## CsBe4As3 (No. 123), uniaxial strain ∥ [001]: -3%
HSE results
calculated VBM–CBM gap: 1.24 eV

## 3R-tantalum diselenide (No. 160)
HSE06+D3(BJ) results
DOS within ~0.2 eV of EF: 0.607 states/eV per atom
avg. Fermi velocity vF: 3.550 10⁵ m/s

## W4Cr9 (No. 166)
GGA-PBEsol results
ΔHf: 0.07 eV per atom

## LaYAl2O6 (No. 123)
evGW@r²SCAN results
calculated VBM–CBM gap: 5.46 eV

## Sn2PSe2 (No. 166), uniaxial strain ∥ [11-20]: +0.8%
vdW-DF-cx results
DOS within ~0.2 eV of EF: 0.231 states/eV per atom

## Mg8Pt4Pd2ZnAu (No. 10)
BEEF-vdW results
ΔHf: -0.71 eV per atom

## ordered PbZnSe0.5Te1.5 (No. 115), at a pressure of 1.5 GPa
MACE-MPA-0 (machine-learned potential) results
volume: 34.5 Å³/atom

## BaAgCrTe3 (No. 11), (010)-layered antiferromagnetic order
GGA-PBEsol results
magnetic moment per atom: 0.00 μB per atom

## AuPbBi (No. 216)
GGA-PBEsol results
ΔHf: -0.06 eV per atom

## copper antimony ditelluride (No. 65)
r²SCAN results
bulk modulus: 59 GPa

## Mg2CoSn (No. 194), -0.5% (0001) biaxial strain
PET-OMat-S (machine-learned potential) results
E(ε) − E(0): 0.531 meV per atom
average in-plane stress (tensile positive): -0.936 GPa

## FeNi2Au (No. 166)
OFR2 results
magnetic moment per atom: 1.06 μB per atom